We ran LDA+SOC on Hf2Cu2GeSiBi2 [P-4m2] and found that its density of states within about 0.4 eV of the Fermi level is 0.281 states/eV per atom.
We ran vdW-DF-C09 on the (11-20) surface of SrAl2H2 [P-3m1, #164] (film 11.3 angstroms in thickness) and found that its work function is 3.4 eV.
We ran PET-MAD-S 1.6 (machine-learned potential) on Ag2Ga2TeSe3 [Fmm2, #42] and found that its bulk modulus is 50 GPa.
We ran PET-OMat-S+D3(BJ) (machine-learned potential) on GaGeSe [R-3m, #166] (remark: without LO-TO splitting) and found that its highest zone-center phonon is 298 cm⁻¹.
When Sn_C (next to 4 Nb) in ZrNb2Si2C5 [P3m1, #156] (1/20 substitution) is calculated with HSE06, the density of states within about 0.4 eV of the Fermi level is 0.192 states/eV per atom.
When Sr2Zn4InAl3 [P-4m2] is calculated with r2SCAN+SOC, the density of states within about 0.4 eV of the Fermi level is 0.356 states/eV per atom.
When neutral In_La (next to 3 Ge and 4 In) in La2InGe [Amm2, #38] (28-atom supercell, referenced to the pure elements) is calculated with HSE06 (remark: doubtful: it includes the strain energy of another functional's geometry), the formation energy is 1.4 eV.
When the (010) surface of Sr2Au2Sb [Immm, #71] (film 9.9 angstroms in thickness) is calculated with BLYP, the surface energy is 0.4 J/m².